Simulation summary

With r²SCAN, we obtain for tetragonal TiWGe [#107] a resistivity at 300 K of 49.0 μΩ cm.
With r²SCAN, we obtain for trigonal Ba2Zn3 [#164] a resistivity at 300 K of 60.9 μΩ cm.
With r²SCAN, we obtain for Hf3ZrC4 [P-6m2] a resistivity at 300 K of 16.6 μΩ cm.
With r²SCAN, we obtain for tetragonal Ti2Ru4IrAl3 [#99] a resistivity at 300 K of 15.2 μΩ cm.
With PBEsol, we obtain for SrRu2GeAs [I4mm] a resistivity at 300 K of 21.5 μΩ cm.
With PBEsol, we obtain for tetragonal Ta5Mo3 [#123] a resistivity at 300 K of 9.1 μΩ cm.
With PBEsol, we obtain for HfZrAg2 [P4mm] a resistivity at 300 K of 14.7 μΩ cm.
With r²SCAN, we obtain for tetragonal Ag5AuCu2 [#139] a resistivity at 300 K of 3.2 μΩ cm.
Measurements on unstrained ZrN (Fm-3m) find a resistivity of 14 μΩ cm (ceramic, 293 K, sintered body). Calculations on rock-salt ZrN [#225] ((110) biaxial strain, ε = -1.6%) with PBEsol yield a resistivity at 300 K of 10.5 μΩ cm.
Calculations on trigonal YAl2Ge2 [#164] with PBEsol yield a resistivity at 300 K of 16.1 μΩ cm.
With r²SCAN, we obtain for tetragonal LaPdGeP [#129] a resistivity at 300 K of 43.4 μΩ cm.
With r²SCAN, we obtain for rhombohedral Ca2Pd3Si [#166] a resistivity at 300 K of 12.0 μΩ cm.
With PBEsol, we obtain for tetragonal Sc4AuIn3 [#123] a resistivity at 300 K of 40.9 μΩ cm.
With PBEsol, we obtain for tetragonal CaScTaIr2 [#119] a resistivity at 300 K of 55.6 μΩ cm.
Calculations on hexagonal VWPt6 [#187] with PBEsol yield a resistivity at 300 K of 21.1 μΩ cm.
Calculations on hexagonal Y3NiCu2Al3 [#189] with PBEsol yield a resistivity at 300 K of 51.0 μΩ cm.
Calculations on cubic ScHfRuNi [#216] with PBEsol yield a resistivity at 300 K of 11.7 μΩ cm.
With r²SCAN, we obtain for HfPd2Mg [P63/mmc] a resistivity at 300 K of 21.0 μΩ cm.
Calculations on tetragonal CaNiSi3 [#107] with r²SCAN yield a resistivity at 300 K of 18.5 μΩ cm.
With PBEsol, we obtain for orthorhombic VRh2Pt [#40] a resistivity at 300 K of 27.6 μΩ cm.
Calculations on orthorhombic TiWB2 [#38] with PBEsol yield a resistivity at 300 K of 11.6 μΩ cm.
With PBEsol, we obtain for hexagonal Zr4N2AsSb [#187] a resistivity at 300 K of 34.2 μΩ cm.
Calculations on Sc3CuAl3Ge2 [P-62m] with r²SCAN yield a resistivity at 300 K of 31.4 μΩ cm.
With r²SCAN, we obtain for tetragonal TiCu2Ga [#123] a resistivity at 300 K of 26.7 μΩ cm.
With r²SCAN, we obtain for cubic InCuSb [#216] (remark: doubtful: two programs disagree under PBEsol) a resistivity at 300 K of 12.6 μΩ cm.
With PBEsol, we obtain for orthorhombic VRh [#65] a resistivity at 300 K of 22.5 μΩ cm.
With PBEsol, we obtain for rhombohedral Sc2C [#166] a resistivity at 300 K of 37.2 μΩ cm.
With PBEsol, we obtain for trigonal Ti3V3C4Si2 [#156] (constrained to the Ti3Ta3C4Si2 lattice) a resistivity at 300 K of 36.3 μΩ cm.
With r²SCAN, we obtain for hexagonal Ti3Cu4Ge2 [#189] (remark: doubtful) a resistivity at 300 K of 94.1 μΩ cm.
With PBEsol, we obtain for tetragonal LaAg2SnGe [#107] a resistivity at 300 K of 19.5 μΩ cm.
Calculations on Zr2Sn [I4/mcm] with r²SCAN yield a resistivity at 300 K of 29.4 μΩ cm.
Calculations on half-Heusler MgPtSn with r²SCAN yield a resistivity at 300 K of 7.1 μΩ cm.